Computed values

formula  case  method  remark  result
the aqueous oxidation of the Si-Si bond of SiH2(OH)-SiH3 (a cluster model of silicon) by H2O2 with HCl  3 further explicit waters, etchant at 1 mol/L, its parts already together, multistep oxidation  PBE0-D3(BJ)/SMD//B3LYP-D4  this method missed its lab check; in ωB97M-V/SMD it lies below a neighboring minimum, so is no barrier from that side  Gibbs energy ΔG of transition state 2 (transfer of hydrogen) relative to the infinitely separated reactants at 25 °C 39.2 kJ/mol
aqueous cleavage of the Si-Si bond of SiF-Si at a corner of a ten-atom cage cut from silicon and capped with H, as on a (111) face (a cluster model of silicon) by water (helped by NH3)  3 further explicit waters, etchant at 1 mol/L, associative path  ωB97M-V/SMD//B3LYP-D4  this method missed its lab check; no saddle was found, so a constrained structure stands in for it  free energy of the Si–Si cleavage transition state TS2 at 25 °C relative to the reactants at infinite separation 41.0 kJ/mol
cleavage of the Si–Ge bond by aqueous HF2⁻ in the SiH2(GeH3)-GeH3 cluster model of SiGe  4 further explicit waters, etchant at 1 mol/L, associative path  LC-ωPBE-D3(BJ)/SMD//B3LYP-D4  this method missed its lab check; no saddle was found, so a constrained structure stands in for it; in ωB97M-V/SMD it lies below a neighboring minimum, so is no barrier from that side  Gibbs free energy of TS2 (Si–Ge bond cleavage) relative to the separated reactants at 25 °C 93.8 kJ/mol
hydrolysis of the Si–N bond in the silicon nitride cluster model Si(OH)3-NHSiH3 by water in aqueous solution  1 further explicit water, in pure water, associative path  LC-ωPBE-D3(BJ)/SMD//B3LYP-D4  this method missed its lab check; in ωB97M-V/SMD it lies below a neighboring minimum, so is no barrier from that side  Gibbs free energy of TS2 (Si–N bond cleavage) relative to the separated reactants at 25 °C 31.3 kJ/mol
Si-N bond scission by aqueous H3PO4 in Si(NH2)2(OH)-NHSiH3 (a model cluster for Si3N4)  3 further explicit waters, etchant at 1 mol/L, associative path  DLPNO-CCSD(T)/CBS//B3LYP-D4 plus ωB97M-V/SMD solvation  this method missed its lab check  free energy of the second transition state (2 hydrogen transfers) with respect to the isolated reactants at 25 °C -17.5 kJ/mol; Gibbs free energy of the second intermediate (adduct) relative to the separated reactants at 25 °C -54.4 kJ/mol; G_rel of the 3rd TS (Si-O bond-forming step, T = 25 °C, zero at separated reactants) -10.1 kJ/mol
the aqueous cleavage of the Si-Ge bond of Si(SiH3)2(OH)-GeH3 (a cluster model of SiGe) by F⁻  3 further explicit waters, etchant at 1 mol/L, associative path  PBE0-D3(BJ)/SMD//B3LYP-D4  this method missed its lab check; no saddle was found, so a constrained structure stands in for it  Gibbs free energy of TS2 (Si–Ge bond cleavage) relative to the separated reactants at 25 °C 34.4 kJ/mol
reaction of HF2⁻ with Si(CF3)(OH)2-OSiH3 in water that breaks the Si-O bond (cluster model of a low-k film or silane monolayer)  3 further explicit waters, etchant at 1 mol/L, associative path  LC-ωPBE-D3(BJ)/SMD//B3LYP-D4  this method missed its lab check; in ωB97M-V/SMD it lies below a neighboring minimum, so is no barrier from that side; the vibrations don't confirm a saddle  Gibbs energy ΔG of transition state 2 (transfer of hydrogen) relative to the infinitely separated reactants at 25 °C 15.7 kJ/mol